First-principles data

compound; system; method; remark; result
amorphous TiO2 with 4.1 OH per nm², carrying the product of O-H* + RuCpEt(CO)2 → O-Ru(C5H5)(CO)2* + C2H6; reaction Ru(C5H5)(CO)2* + H2 → RuH(C5H5)(CO)2* + H* (with that H on an atom that held the fragment), 1.46 nm² cell; optB88-vdW//r²SCAN+rVV10; "not checked against measurements; a product has no bond to the surface, and might desorb; one patch of a glass that a learned potential made; other bonds change too"; reaction energy (from the separated reactants to the adsorbed products) -0.43 eV
dried amorphous SiO₂ surface exposing strained Si sites (free OH density 1.4 nm⁻²); "reaction Ru(tmm)(CO)3 → Ru(tmm)(CO)2* + CO (Ru(tmm)(CO)3 = tricarbonyl(trimethylenemethane)ruthenium) at a full inhibitor layer of butanethiol (bound by BuSH → C4H9S* + H*; 0.7 per nm²), 1.45 nm² cell"; r²SCAN+rVV10; "not checked against measurements; one patch of a glass that a learned potential made; the slab has a lower form"; "reaction energy (from the separated reactants to the adsorbed products) 0.83 eV; reaction energy (from the separated reactants to the separated products) 1.06 eV"
clean Mo(110); "reaction C6H5S* + H2 → PhSH + H* at a full inhibitor layer of benzenethiol (bound by PhSH → C6H5S* + ½ H2; 2.0 per nm²), 1.54 nm² cell"; rev-vdW-DF2//r²SCAN+rVV10; r2SCAN+rVV10 missed its lab check on layers' densities and losses; reaction energy (from the separated reactants to the separated products) 3.74 eV
β-Si₃N₄(0001) with Si-H and NH surface densities of 6.0 and 6.0 nm⁻²; reaction N-H* + RuCp2 → N-Ru(C5H5)* + CpH (RuCp2 = bis(cyclopentadienyl)ruthenium), 1.50 nm² cell; rev-vdW-DF2//r²SCAN+rVV10; "not checked against measurements; other bonds change too"; reaction energy (from the separated reactants to the separated products) 1.52 eV
clean W(110); "reaction MoCl5 → MoCl4* + Cl* at a full inhibitor layer of imidazole (bound by imidazole → C3H3N2* + ½ H2; 6.1 per nm²), 1.48 nm² cell"; optB88-vdW//r²SCAN+rVV10; "not checked against measurements; other bonds change too; the inhibitors move aside, over an unknown barrier"; reaction energy (from the separated reactants to the adsorbed products) -2.08 eV
clean Ru(0001); "reaction C7H18NSi* → CH2* + C6H16NSi* at a full inhibitor layer of (diethylamino)trimethylsilane (bound by SiMe3(NEt2) → SiC7H18N* + ½ H2; 1.9 per nm²), 1.57 nm² cell"; rev-vdW-DF2//r²SCAN+rVV10; "r2SCAN+rVV10 missed its lab check on layers' densities and losses; the products may lie far above their lowest places"; reaction energy (to the adsorbed products) -0.13 eV
2×1 reconstruction of Si(100) with one OH and one H coadsorbed on each dimer and OH at the same end of every dimer in a row; "reaction Si-H* + RuCp2 → Si-Ru(C5H5)* + CpH (with further changes of bonds; RuCp2 = bis(cyclopentadienyl)ruthenium), 1.18 nm² cell"; optB88-vdW//r²SCAN+rVV10; not checked against measurements; reaction energy (from the separated reactants to the separated products, with the surface annealed) 0.34 eV
amorphous HfO₂ film surface with an areal OH density of 6.7/nm²; "reaction [C3H4F3S]* + HfCl4 → Cl* + [C3H4F3S]HfCl3 at a full inhibitor layer of CF3C2H4SH (bound by CF3C2H4SH + OH* → C3H4SF3* + H2O; 3.3 per nm²), less one molecule per cell,, 1.19 nm² cell"; optB88-vdW//r²SCAN+rVV10; "not checked against measurements; in the adsorbed product the ligand only bridges to the surface; one patch of a glass that a learned potential made"; reaction energy (from the separated reactants to the adsorbed products) -0.65 eV
disordered RuO2 layer on Ru(0001), with 3.8 OH per nm² (a model of ruthenium's native oxide); reaction O-H* + Mo(NtBu)2(NMe2)2 → O-Mo(NtBu)2(NMe2)* + HNMe2 (Mo(NtBu)2(NMe2)2 = bis(tert-butylimido)bis(dimethylamido)molybdenum), 1.57 nm² cell; r²SCAN+rVV10; "not checked against measurements; one patch of a glass that a learned potential made"; "reaction energy (from the separated reactants to the adsorbed products) -3.27 eV; reaction energy (from the separated reactants to the separated products) -2.44 eV; desorption energy of the gaseous product 0.83 eV"
clean Cu(100); "reaction Ru(tmm)(CO)3 → Ru(tmm)(CO)2* + CO* (Ru(tmm)(CO)3 = tricarbonyl(trimethylenemethane)ruthenium) at a full inhibitor layer of aniline (bound by aniline → C6H6N* + ½ H2; 3.9 per nm²), less one molecule per cell,, 1.01 nm² cell"; r²SCAN+rVV10; "not checked against measurements; the inhibitors move aside, over an unknown barrier"; reaction energy (from the separated reactants to the adsorbed products) -0.17 eV
hydroxylated wurtzite ZnO(0001), with 5.6 bridging OH per nm²; reaction MoF6 → MoF5* + F*, 1.08 nm² cell; optB88-vdW//r²SCAN+rVV10; "not checked against measurements; other bonds change too; the polar slab has an unscreened field"; reaction energy (from the separated reactants to the adsorbed products) -3.21 eV
NH-terminated TiN(111) (a full NH monolayer on the sites of the next N layer); reaction N-H* + HfCp(NMe2)3 → N-Hf(C5H5)(NMe2)2* + HNMe2 (HfCp(NMe2)3 = (cyclopentadienyl)tris(dimethylamido)hafnium), 0.93 nm² cell; rev-vdW-DF2//r²SCAN+rVV10; "not checked against measurements; the gaseous product is hardly bound there"; reaction energy (from the separated reactants to the adsorbed products) 0.67 eV